Calculated properties

N2 adsorbed on Al-terminated Ni2Al3(10-11)
functional: rev-vdW-DF2
remark: this method missed its lab check on binding energies
harmonic-oscillator adsorption free energy at 10 Pa, 200 °C: -0.03 eV
harmonic-oscillator adsorption free energy at 10 Pa, 300 °C: 0.23 eV
harmonic-oscillator adsorption free energy at 10 Pa, 400 °C: 0.48 eV